- C3H8NNaO6S [P21/c]: r2SCAN+rVV10 E_form -0.93 eV atom⁻¹
- Ca6 Pt1 Zn5 [Cmmm]: DFT-r2SCAN dip position in the reflection spectrum 540 nm, reflectance at the dip 42 %
- Fe4 Ni7 Pt1 [P-1]: DFT-r2SCAN electronic density of states N(E_F) with SO coupling 0.73 per eV per atom, binding energy per atom relative to free atoms (SOC included) 4.72 eV atom⁻¹
- Au1 Ga4 La5 [P4/mmm]: DFT-r2SCAN lanthanum 5d density of states at the Fermi energy per eV per lanthanum atom 0.80, lanthanum 4f density of states at the Fermi energy per eV per lanthanum atom 0.094, gold 5d density of states at the Fermi energy per eV per gold atom 0.19, gallium 4s density of states at the Fermi energy per eV per gallium atom 0.037, gallium 4p density of states at the Fermi energy per eV per gallium atom 0.39
- K4 O12 W3 Zn1 [P-1]: DFT-r2SCAN elastic constant C44 13.9 GPa, elastic constant C55 12.8 GPa, elastic constant C66 12.3 GPa, elastic constant C14 3.7 GPa, elastic constant C15 0.4 GPa, elastic constant C16 -3.3 GPa
- TiAlGe [P4/nmm]: DFT-r2SCAN V/N 16.6 Å^3/atom
- Ga3 Pt1 Ti2 [P63/mmc]: DFT-r2SCAN shortest Ga–Ga bond length 2.47 angstrom, Pt–Ga nearest-neighbor distance 2.55 angstrom, shortest Ti–Ti bond length 2.92 angstrom
- Al2 Ca1 Ir1 Rh1 [P4/nmm]: DFT-r2SCAN calcium 3d density of states at the Fermi energy per eV per calcium atom 0.17, rhodium 4d density of states at the Fermi energy per eV per rhodium atom 0.28, iridium 5d density of states at the Fermi energy per eV per iridium atom 0.34, aluminum 3p density of states at the Fermi energy per eV per aluminum atom 0.32